In2CrSbO8 [Cmmm]
functional: r2SCAN+U and HSE06
static permittivity: 44.3

GeSi2S6 [C2/c, No. 15]
functional: r²SCAN
static permittivity: 7.9